DFT results

| formula | system | method | remark | result |
|---|---|---|---|---|
| amorphous HfO2 on amorphous SiO2 | O atom (bonded to 1 O at 1.45 Å and 3 Hf at 2.19 to 2.27 Å; bonded to the added O; 3.0 Å into the amorphous HfO2 from the interface) at interstitial O (charge 0; 3.4 Å into the amorphous HfO2 from the interface) in a stack | HSE06 ΔSCF | atoms' shifts narrowly missed their lab check; one small model of the interface | O 1s chemical shift relative to the same atom in the absence of the defect 3.28 eV |
| amorphous form of InGaZnO4 | O atom (neighbours Ga at 1.77 Å (which has 4 O), Ga at 1.82 Å (4 O); 3.6 Å from the defect) at an O vacancy with one H 2.1 Å away (charge -1; as H on metal; the missing O was bonded to 1 Ga and 2 Zn; the metals nearest to the vacant site are Zn at 1.4 Å, Ga at 1.6 Å, Zn at 2.8 Å, Zn at 3.4 Å and Zn at 3.6 Å) | LAK ΔSCF on r2SCAN geometries | not checked against measurements; a learned potential made the glass; metals trap two of the electrons, and in HSE06 such forms are almost never as stable as charge +1; without the cell's charged background, about 0.2 eV higher per unit of positive charge | ΔBE(O 1s) relative to the O mean in the defect-free film -0.15 eV |
| amorphous 2:3:1 indium-gallium-zinc oxide | O atom (neighbours In at 2.04 Å (which has 5 O), In at 2.10 Å (6 O), In at 2.34 Å (4 O); 1.99 Å from the defect) at an O vacancy holding one H (charge -1; as H on metal; the missing O was bonded to 3 In and 1 Ga; nearest metals Ga at 2.0 Å, In at 2.3 Å, In at 2.3 Å, In at 2.4 Å and Ga at 2.8 Å) | HSE06 ΔSCF on r2SCAN geometries | not checked against measurements; a learned potential made the glass; it may ionize in a larger cell; metals trap two of the electrons, and in HSE06 such forms are almost never as stable as charge +1; includes a lasting rearrangement of the glass; without the cell's charged background, about 0.2 eV higher per unit of positive charge | ΔBE(O 1s) relative to the O mean in the defect-free film -1.24 eV |
| TaN–monoclinic HfO2–TaN junction with all three layers (001)-oriented | O atom (bonded to 2 Hf at 1.89 to 2.12 Å and 1 Ta at 2.22 Å; 3.1 Å from the defect's centre; 2.0 Å into the monoclinic HfO2(001) from the electrode's outer plane) at Cl on O's site (2.2 Å into the monoclinic HfO2(001) from the electrode's outer plane) in a stack | LAK ΔSCF on r2SCAN geometries | atoms' shifts narrowly missed their lab check; one small model of the interface; the stack has a lower, rebuilt form; the shift's zero is unsure by a few tenths of an eV | O 1s binding energy shift referenced to the average in defect-free monoclinic HfO2(001) at 3–5.5 Å from the metal 0.06 eV |
| HfO2/SiO2/Si(001) | O atom (bonded to 1 Si at 1.56 Å and 1 Hf at 2.00 Å with an angle of 126°; 4.0 Å from the defect's centre; 0.1 Å into the amorphous HfO2 from the SiO2/HfO2 interface nearest the channel's upper face) at an O vacancy (charge 0; 3.5 Å into the amorphous HfO2 from the SiO2/HfO2 interface nearest the channel's upper face) in a stack | HSE06 ΔSCF | atoms' shifts narrowly missed their lab check; one small model of the interface; includes this model's interface dipole | O 1s core-level shift (CLS) referenced to the mean binding energy within the a-SiO2 on the channel's upper side in the absence of the defect -1.62 eV |
| bare wurtzite ZnO(10-10) | O atom (in ClMoO2; bonded to Mo, and to Zn of the surface) of reacted MoO2Cl2 (split into ClMoO2 (on O and Zn) and Cl (on Zn)), coverage 0.75 per nm² | PBEsol ΔSCF on r2SCAN+rVV10 geometries | not checked against measurements; other products may be lower | chemical shift ΔEb of the oxygen 1s binding energy relative to oxygen bonded to molybdenum in MoO2Cl2 vapour -2.82 eV |
| dimerized Si(100) (2×1) with a monolayer of Cl, one on each dimer atom | O atom (in C4H11O3P; bonded to H and P; donating an H bond to Cl; one of 2 alike) of reacted BuPO3H2 (bonded to the surface, from which Cl came loose), coverage 0.42 per nm² | PBEsol ΔSCF on r2SCAN+rVV10 geometries | not checked against measurements; other products may be lower | core-level O 1s binding-energy shift (relative to O bonded to H and P in gaseous BuPO3H2) -0.57 eV |
| amorphous indium zinc oxide with an atomic In:Zn ratio of 1:2 | O atom (of those within 4 Å) whose 1s level changes most at an O vacancy (charge 0) | HSE06 ΔSCF on r2SCAN geometries | not checked against measurements; a learned potential made the glass; some sites may ionize in a larger cell; some sites aren't minima in HSE06; some sites include a lasting rearrangement of the glass | O 1s core-level shift (CLS) averaged over 26 sites and referenced to the mean O binding energy in the defect-free film -0.08 eV; O 1s core-level binding energy shift relative to the O average in the defect-free film (minimum over 26 sites) -0.74 eV; O 1s core-level binding energy shift relative to the O average in the defect-free film (maximum over 26 sites) 0.59 eV; O 1s XPS BE shift variability between sites (1 SD, n = 26) 0.30 eV; mean core-level binding-energy shift ΔEB of O 1s (8 sites bonded to 2 In and 2 Zn, zero at the O average of the defect-free film) 0.01 eV; mean core-level binding-energy shift ΔEB of O 1s (3 sites bonded to 1 In and 2 Zn, zero at the O average of the defect-free film) -0.25 eV |